First-principles data

hcp gadolinium (P6_3/mmc) | PBEsol | magnetic moment 7.63 μB/atom; vs expt.: saturation moment per atom 7.55 μB (0 K)
beta-MnO2 (P42/mnm), (100) surface, 11.1 Å film | PBEsol (remark: not the ground state) | magnetic moment 1.00 μB/atom
FeCoNi2 (Pmm2), (110) face, thickness t = 4.1 Å | PBE | magnetic moment 1.53 μB/atom
RhCo2, film with its surfaces parallel to the (001) planes, film thickness ~12 Å, {110}-oriented with respect to the parent cubic axes, Pt in place of the outermost Co | WC | magnetic moment 0.92 μB/atom